DFT results

r²SCAN gives a Li substitutional in hcp Co [P6₃/mmc] (substitution level 1/36) a density of states within about 0.4 eV of the Fermi energy of 0.848 states/eV per atom, a spin polarisation in the vicinity of the Fermi level of -68.05 %, a net magnetic moment of the simulation cell (spin only) of 59.44 μ_B and a maximum local spin moment of 1.828 μ_B.